Compound  System  Theory  Remark  Energy barrier to polarisation reversal, ΔE_b [meV per formula unit]
polar orthorhombic (Pca21) ZrO2 with Sr on 3.12% of the cation sites and compensating vacancies on 1.56% of the O sites  (111) film at 0% biaxial strain, one quasi-random Zr31SrO63 cell, lowest unconstrained path found for polarization reversal in 32 formula units  HSE06 on r2SCAN+rVV10 geometries  not checked against measurements  28.8